Computed values

- TaCo [Cmcm], (010) surface, 4.1 Å film: r²SCAN mean density of states in a window of roughly ±0.2 eV centred on EF 1.341 states/eV per atom
- Y₃Ge₄ (yttrium germanide) [Cmcm, orthorhombic]: LDA (remark: doubtful: it includes the strain energy of another functional's geometry) ΔHf -0.90 eV per atom
- intermetallic Ca₄AuZn [P4/mmm, tetragonal]: HSE06 (remark: doubtful: it includes the strain energy of another functional's geometry) ΔHf -0.32 eV per atom
- ordered HfTaTe₀.₅Se₀.₅ [Imma, orthorhombic]: r2SCAN+SOC (remark: doubtful: it includes the strain energy of another functional's geometry) ΔHf -0.68 eV per atom
- RuBC [Amm2]: HSE06 theoretical energy band gap 0.00 eV
- ZrNi2Si3 [C2/m], Sb substituting for Si (5-fold site), 1 in 24: r2SCAN+SOC substitutional energy 1.36 eV
- Tl6SBr4 [P4/mnc]: HISS theoretical largest eigenvalue gap in the neighborhood of the Fermi level 2.472 eV, theoretical E_LUMO − E_HOMO 2.472 eV
- intermetallic Hf₃RhCo₂ [P4/mmm, tetragonal]: N12 (remark: doubtful: it includes the strain energy of another functional's geometry) ΔHf -0.54 eV per atom
- AsTe [Fm3̄m, cubic]: optB88-vdW volume 26.5 Å^3/atom
- Y3RuGa3Ge2 [P31m], neutral Y vacancy, 27-atom cell, from the pure elements: PBEsol E_f 3.65 eV
- K₂UBr₆ (potassium uranium bromide) [Fm3̄m, cubic]: r²SCAN (remark: doubtful) mean density of states in a window of roughly ±0.4 eV centred on EF 0.597 states/eV per atom, spin polarization near EF 100 %
- Hg₂MgSTe₂ [Cm, monoclinic], neutral mercury-on-magnesium antisite defect, 36-atom supercell, elemental reference states: PBEsol E_f 1.59 eV
- ordered BeSiAs₁.₅P₀.₅ [Pm, monoclinic]: HSE06 theoretical energy band gap 1.15 eV
- (112̄0)-oriented ordered Mg₀.₂₅Cd₀.₇₅S₀.₅Se₀.₅ surface [R3m, rhombohedral], 4.2 Å slab: r²SCAN theoretical direct band gap 2.701 eV
- Ti₂VC₂ (titanium vanadium carbide) [C2/m, monoclinic]: PBEsol ΔHf -0.73 eV per atom
- CoCu2Al4 [Cm]: MACE-MPA-0 (machine-learned potential) incompressibility 116 GPa
- (100)-oriented intermetallic Zr₅In surface [Cmmm, orthorhombic], 4.4 Å slab: r²SCAN mean nearest-neighbour distance 2.974 Å, distance between the top and bottom atomic planes of the slab 2.181 Å, min. internuclear distance 2.965 Å
- intermetallic Ti₅MnIr₆ [P2/m, monoclinic]: PBEsol (remark: not the ground state) net magnetization 0.28 Bohr magnetons per atom
- Rh2AgGa2 [P4/mbm], (100) surface, 7.1 Å film: HSE06 electron work function 4.39 eV
- M-type gadolinium tantalate [C2/c, monoclinic], fluorine substitutional on oxygen (4-fold site), 12.5% F substitution: DSH (remark: doubtful: the run may have ended in a false, metastable or unconverged electronic or spin state) net spin magnetic moment per cell 13 μB
- K₂RbFrBr₂Cl₂ [P2/m, monoclinic]: M06-SX volume 38.8 Å^3/atom
- antimony(III) telluride [Fdd2, orthorhombic]: MS-B86bl (remark: doubtful: it relaxed to a cell whose proportions differ from the given one's by over 8%) directionally averaged hole effective mass (harmonic mean) 0.148 m_e; vs experimental value: Sb2Te3 (R-3m): hole mass = 0.34 m_e (lower valence band, pocket principal axis m2)
- (112̄0)-oriented ordered In₀.₂Ga₀.₈P₀.₂Sb₀.₈ surface [R3m, rhombohedral], 6.4 Å slab: r²SCAN theoretical energy band gap 0.39 eV
- AgAlSSe [I212121], Zn substituting for Al, 1 in 8: r²SCAN a-axis length 5.747 Å, b 5.930 Å, c-axis lattice parameter 10.72 Å, mean dopant–neighbour distance over the 4 closest atoms 2.379 Å, lattice volume change on a per-atom basis 0.027 %
- CaInGaF₆ (calcium indium gallium fluoride) [P312, trigonal], magnesium substitutional on indium, 25% Mg substitution: BLYP net spin magnetic moment per cell 1 μB, largest local magnetic moment (spin contribution) 0.440 μB
- CoNi2Te2 [Ibam], (110) surface, 10.3 Å film: r2SCAN+rVV10 mean density of states in a window of roughly ±0.2 eV centred on EF 0.695 states/eV per atom
- ordered HfS₀.₂Se₁.₈ [Cm, monoclinic]: HSE06+D3(BJ) theoretical energy band gap 1.18 eV
- ZrPS [P4/nmm, tetragonal]: r²SCAN mean density of states in a window of roughly ±0.2 eV centred on EF 0.299 states/eV per atom
- intermetallic SrRhZn [Pnma, orthorhombic]: PET-OMat-S (machine-learned potential) modulus of rigidity (Hill average) 27.41 GPa, modulus of elasticity (Hill average) 71.71 GPa, polycrystalline Poisson's ratio ν (Hill average) 0.308, longitudinal sound velocity vl (polycrystalline) 3.892 km/s, transverse acoustic velocity vT in polycrystalline form 2.049 km/s, ΘD (elastic) 244.6 K
- intermetallic MgScZr₂ [P4mm, tetragonal]: LDA mean density of states in a window of roughly ±0.2 eV centred on EF 1.207 states/eV per atom, average band velocity magnitude at EF 1.937 10⁵ m/s
- Co₂LaBP [I4mm, tetragonal], neutral missing phosphorus atom, calculated in a cell of 25 atoms: PBEsol+DMFT highest long-lived on-site d-electron moment in the paramagnetic (PM) phase 0.146 μB, max. instantaneous d moment 1.426 μB
- Na₃CrCl₆ (sodium chromium chloride) [P3̄1c, trigonal], sulfur substitutional on chlorine, substituted fraction x = 1/24: r2SCAN+rVV10 (remark: doubtful) net spin magnetic moment per cell 11 μB, largest local magnetic moment (spin contribution) 2.832 μB